DFT results

| Compound | System | Functional | Remark | Vertical level above valence band of GaAs (charge +3 to +2) [eV] | Relaxation energy after the vertical transition (charge +3 to +2) [eV] | Vertical level above valence band of GaAs (charge +2 to +3) [eV] | Relaxation energy after the vertical transition (charge +2 to +3) [eV] | Mass-weighted displacement ΔQ between the charge states (+3/+2) [amu^½ Å] |
|---|---|---|---|---|---|---|---|---|
| V_As defect in the interface region of HfO2 on GaAs(110) | 7.1 Å into the GaAs from interface 1, the upper (110) face of GaAs against HfO2, at a site bonded to 4 Ga | HSE06 | one site in one model; a metastable level; this method missed its lab check | 0.47 | 0.39 | -0.38 | 0.46 | 5.0 |